Calculated properties

Within r²SCAN+rVV10, amorphous Si11C52H37 (1.723 g/cm3) (remark: a learned potential made the glass; this method failed its lab check; its conductivities tend to be low) is found to have a Allen-Feldman thermal conductivity (600 K) of 0.872 W/(m K).
Within r²SCAN+rVV10, amorphous Si50B45Li5 oxide (remark: a learned potential made the glass; the cells have voids; this method failed its lab check; its conductivities tend to be low) is found to have a Allen-Feldman thermal conductivity (100 K) of 0.381 W/(m K), a Allen-Feldman thermal conductivity (150 K) of 0.522 W/(m K), a Allen-Feldman thermal conductivity (200 K) of 0.625 W/(m K), a Allen-Feldman thermal conductivity (250 K) of 0.704 W/(m K), a Allen-Feldman thermal conductivity (400 K) of 0.856 W/(m K) and a Allen-Feldman thermal conductivity (500 K) of 0.917 W/(m K).
amorphous 38.1Ta2O5·41.3HfO2·11.9La2O3·8.7Nb2O5 was studied in r²SCAN+rVV10 (remark: a learned potential made the glass; this method failed its lab check; its conductivities tend to be low), where its Allen-Feldman thermal conductivity (100 K) equals 0.360 W/(m K), its Allen-Feldman thermal conductivity (150 K) equals 0.488 W/(m K), its Allen-Feldman thermal conductivity (200 K) equals 0.583 W/(m K), its Allen-Feldman thermal conductivity (250 K) equals 0.654 W/(m K), its Allen-Feldman thermal conductivity (400 K) equals 0.773 W/(m K) and its Allen-Feldman thermal conductivity (500 K) equals 0.812 W/(m K).
Within r²SCAN+rVV10, amorphous 62.7SiO2·29.2ZnO·8.1La2O3 (remark: a learned potential made the glass; this method failed its lab check; its conductivities tend to be low) is found to have a Allen-Feldman thermal conductivity (600 K) of 0.753 W/(m K).
amorphous Ta58Bi19Ti16Hf7 oxide was studied in r²SCAN+rVV10 (remark: a learned potential made the glass; this method failed its lab check; its conductivities tend to be low), where its Allen-Feldman thermal conductivity (100 K) equals 0.340 W/(m K), its Allen-Feldman thermal conductivity (150 K) equals 0.468 W/(m K), its Allen-Feldman thermal conductivity (200 K) equals 0.563 W/(m K), its Allen-Feldman thermal conductivity (250 K) equals 0.633 W/(m K), its Allen-Feldman thermal conductivity (400 K) equals 0.751 W/(m K) and its Allen-Feldman thermal conductivity (500 K) equals 0.789 W/(m K).
amorphous 78SiO2·16.5Na2O·5.5P2O5 was studied in r²SCAN+rVV10 (remark: a learned potential made the glass; this method failed its lab check; its conductivities tend to be low), where its Allen-Feldman thermal conductivity (100 K) equals 0.415 W/(m K), its Allen-Feldman thermal conductivity (150 K) equals 0.555 W/(m K), its Allen-Feldman thermal conductivity (200 K) equals 0.648 W/(m K), its Allen-Feldman thermal conductivity (250 K) equals 0.715 W/(m K), its Allen-Feldman thermal conductivity (400 K) equals 0.836 W/(m K) and its Allen-Feldman thermal conductivity (500 K) equals 0.880 W/(m K).
amorphous Si77K14Mg9 oxide was studied in r²SCAN+rVV10 (remark: a learned potential made the glass; the cells have voids; this method failed its lab check; its conductivities tend to be low), where its Allen-Feldman thermal conductivity (100 K) equals 0.418 W/(m K), its Allen-Feldman thermal conductivity (150 K) equals 0.573 W/(m K), its Allen-Feldman thermal conductivity (200 K) equals 0.681 W/(m K), its Allen-Feldman thermal conductivity (250 K) equals 0.758 W/(m K), its Allen-Feldman thermal conductivity (400 K) equals 0.896 W/(m K) and its Allen-Feldman thermal conductivity (500 K) equals 0.946 W/(m K).
Within r²SCAN+rVV10, amorphous 68.4SiO2·19.1B2O3·12.5P2O5 (remark: a learned potential made the glass; this method failed its lab check; its conductivities tend to be low) is found to have a Allen-Feldman thermal conductivity (100 K) of 0.385 W/(m K), a Allen-Feldman thermal conductivity (150 K) of 0.528 W/(m K), a Allen-Feldman thermal conductivity (200 K) of 0.631 W/(m K), a Allen-Feldman thermal conductivity (250 K) of 0.708 W/(m K), a Allen-Feldman thermal conductivity (400 K) of 0.852 W/(m K) and a Allen-Feldman thermal conductivity (500 K) of 0.908 W/(m K).